Calculated properties

PBE+U run on trigonal SrTlNiF6 [No. 163] finished: average volume per atom = 16.6 Å³ per atom
PET-OMAD-S+D3(BJ) (machine-learned potential) run on BaSrZr2O6 [P4/mmm], +1.5% biaxial strain in the (001) plane finished: average volume per atom = 14.4 Å³ per atom
rev-vdW-DF2 run on hexagonal B2NAs [No. 187] finished: average volume per atom = 13.4 Å³ per atom
PET-MAD-S 1.6 (machine-learned potential) run on Sr2Ag2AsBi [P-6m2] finished: average volume per atom = 27.5 Å³ per atom